Simulation summary

According to r²SCAN+rVV10, HfCl4 adsorbed on a full inhibitor layer of 1,2,4-triazole (bound by triazole → C2H3N3*; 2.7 per nm²) on bare tungsten(110) (surface cell area 1.48 nm²) has a shortest adsorbate–surface Cl–W distance (Cl of the adsorbate, W of the surface) of 2.58 Å, a shortest Hf–N distance between the molecule and an inhibitor (Hf in the molecule, N in the inhibitor) of 2.11 Å, a vertical distance of the precursor's Hf above the undisturbed layer's highest heavy atom of 2.2 Å and a Bader net charge of the adsorbate of -0.17 e.